Computed values

Mg4La2PdAu (space group Amm2) | DFT (PBEsol) | density of states within about 0.4 eV of the Fermi level 0.616 states/eV per atom
ordered Mg0.125Cd0.875Se0.75Te0.25 (space group C2), chlorine on the selenium site (Cl_Se) (site 2 of 3), substitution level 1/18 | MACE-MPA-0 (machine-learned potential) | substitution energy -0.17 eV
Ti5Pt4NiGe5 (space group Cm), neutral nickel-on-germanium antisite defect (Ni_Ge) (site 1 of 5), 45-atom supercell | DFT (r2SCAN) | mean outward shift of the defect site's first shell of neighbours -0.016 Å | largest shift of a host atom 0.105 Å
ZnIn4P4S (space group R3m), (11-20)-oriented surface, 4.1 Å thick layer | HSE12s | calculated smallest direct gap 2.519 eV
CsAgBr2, slab model of the (100) surface, thickness: approx. 10 Å | DFT (r2SCAN) | ionization energy 5.55 eV
Co5Pd4Ni3 (space group Cm) | DFT (PBEsol) | lattice constant a 13.27 Å | lattice constant b 2.598 Å | lattice constant c 9.494 Å
TiSi2C3 (space group Imm2), aluminum on the silicon site (Al_Si), substitution level 1/10 | MS0 | calculated widest gap near the Fermi level 1.280 eV | calculated gap between filled and empty levels 0.000 eV
LiO3 (space group Imm2), (100)-oriented surface, 8.2 Å thick layer | DFT (PBEsol) | surface energy 0.31 J/m2
NbWTe4 (space group Cm), atomically thin sheet, 2 ML | r2SCAN+rVV10 | work function 5.15 eV
rhombohedral BiAlO3 (space group R3c), Y substituting for Bi, 25% Y | hybrid DFT (HSE06) | calculated widest gap near the Fermi level 4.451 eV | calculated gap between filled and empty levels 4.451 eV
PtFeO2, (11-20) film, about 8 Å thick (on the ordered crystal's own axes), with Ni for the outermost Fe | hybrid DFT (HSE06) | largest spin moment on one atom 2.211 μB
ordered Hf1.5Ti0.5Pd (space group P4mm), (110)-oriented surface, 6.8 Å thick layer | DFT (PBEsol) | calculated band gap 0.00 eV
Ni2CuIn2 (space group P-3m1), (10-10)-oriented surface, 10.7 Å thick layer | DFT (PBEsol) | work function 4.36 eV
PtPdZn4 (space group C2/m), (100)-oriented surface, 12.2 Å thick layer | hybrid DFT (HSE06) (remark: doubtful) | work function 3.80 eV
GaAlBAs3 (space group Cm) | PET-OMAD-S (machine-learned potential) | lowest optical phonon at the zone centre (negative if imaginary) 82.71 cm⁻¹
CdAl4As2P2S (space group Pm) | r2SCAN0 | median energy of the optical transitions 6.539 eV